Calculated properties

[DFT (r2SCAN)] tetragonal Zr₂Pt₉Sn (P4/mmm), Ni_Pt (site 2 of 4), 1 of 18 replaced: electronic density of states near the Fermi level (within about 0.4 eV) = 0.235 states/eV per atom
[hybrid DFT (HSE06)] MoCu (P4/mmm), Nb substituting for Mo, 1 in 16: electronic density of states near the Fermi level (within about 0.4 eV) = 0.537 states/eV per atom
[AM05] tetragonal Ti₂IrNiCu₂Al₂ (P4̄m2), neutral Al_Ir, cell size N_atoms = 32: electronic density of states near the Fermi level (within about 0.4 eV) = 0.505 states/eV per atom
[DFT (LDA)] trigonal ordered Sn₀.₂₅Si₀.₇₅ (P3m1), neutral V_Si (site 6 of 6), cell size N_atoms = 32: electronic density of states near the Fermi level (within about 0.4 eV) = 0.191 states/eV per atom
[MS-PBEl] Ti3Ir4In (P4/mmm): electronic density of states near the Fermi level (within about 0.4 eV) = 0.567 states/eV per atom
[rVV10] orthorhombic Ta₃MoS₆Se₂ (Imm2), neutral V_Ta (next to 4 S and 2 Se), cell size N_atoms = 24: electronic density of states near the Fermi level (within about 0.4 eV) = 0.642 states/eV per atom
[MS1] tetragonal Rh₂Ni₂AsP (P4mm), Bi_As, 1 of 4 replaced: electronic density of states near the Fermi level (within about 0.4 eV) = 0.233 states/eV per atom
[N12] trigonal Pt₃ZrTeSe₇ (P3m1): electronic density of states near the Fermi level (within about 0.4 eV) = 0.282 states/eV per atom
[DFT (LDA)] TaSn2S4Se2 (P-3m1), Pb substituting for Sn, 1 in 8: electronic density of states near the Fermi level (within about 0.4 eV) = 0.310 states/eV per atom
[hybrid DFT (HSE06)] cubic ScNi₂Ga (Fm3̄m), Ti_Sc, 1 of 8 replaced: electronic density of states near the Fermi level (within about 0.4 eV) = 0.458 states/eV per atom
[HSEsol] hexagonal HfPtAl (P6̄2c): electronic density of states near the Fermi level (within about 0.4 eV) = 0.296 states/eV per atom
[DFT (PBEsol)] monoclinic Au₅Sn (C2/m): electronic density of states near the Fermi level (within about 0.4 eV) = 0.287 states/eV per atom
[HSE12s] tetragonal ScV₂Ga₄ (I4/mmm): electronic density of states near the Fermi level (within about 0.4 eV) = 0.379 states/eV per atom
[HSE12] cubic Fe₄PtPd (F4̄3m): electronic density of states near the Fermi level (within about 0.4 eV) = 0.314 states/eV per atom, spin polarisation in the vicinity of the Fermi level = -38.08 %, maximum local spin moment = 3.098 μ_B
[HSE03] monoclinic In₅Sn₂ (C2/m), neutral V_Sn, cell size N_atoms = 28: electronic density of states near the Fermi level (within about 0.4 eV) = 0.433 states/eV per atom
[DFT (LDA)] tetragonal SrAg₂Si₂ (I4/mmm): electronic density of states near the Fermi level (within about 0.4 eV) = 0.309 states/eV per atom
[DFT (r2SCAN)] CsCl-type VRu, Cr_V, doped with 6.25% chromium: electronic density of states near the Fermi level (within about 0.4 eV) = 0.965 states/eV per atom, spin polarisation in the vicinity of the Fermi level = 56.64 %, total spin moment per cell = 14.55 μ_B, maximum local spin moment = 3.206 μ_B
[DFT (r2SCAN)] Ta10CoIr (C2/m): electronic density of states near the Fermi level (within about 0.4 eV) = 0.698 states/eV per atom, spin polarisation in the vicinity of the Fermi level = 4.40 %, maximum local spin moment = 1.454 μ_B, excess enthalpy over a mechanical mixture of Cmmm Ta₅Ir and Cmmm Ta₅Co = 3.011 meV per atom
[MS-PBEl] monoclinic Nb₅V (C2/m), Mo_Nb (site 3 of 3), 1 of 20 replaced: electronic density of states near the Fermi level (within about 0.4 eV) = 1.367 states/eV per atom
[DFT (PBEsol)] CuAu-type NiPt, Ag_Ni, doped with 6.25% silver: electronic density of states near the Fermi level (within about 0.4 eV) = 1.474 states/eV per atom, spin polarisation in the vicinity of the Fermi level = -33.23 %, total spin moment per cell = 15.59 μ_B, maximum local spin moment = 0.754 μ_B
[DFT (r2SCAN)] tetragonal Ag₆GaSn (P4/mmm) (remark: doubtful): electronic density of states near the Fermi level (within about 0.4 eV) = 0.277 states/eV per atom
[DFT (r2SCAN)] hexagonal HfPdSb (P6̄2m): electronic density of states near the Fermi level (within about 0.4 eV) = 0.598 states/eV per atom
[MS-B86bl] La3Pd5Si (C2/m): electronic density of states near the Fermi level (within about 0.4 eV) = 0.514 states/eV per atom
[DFT (LDA)] CsCl-type MnRh, Au_Rh, 1 of 16 replaced: electronic density of states near the Fermi level (within about 0.4 eV) = 0.877 states/eV per atom, spin polarisation in the vicinity of the Fermi level = 43.10 %, total spin moment per cell = 65 μ_B, maximum local spin moment = 3.323 μ_B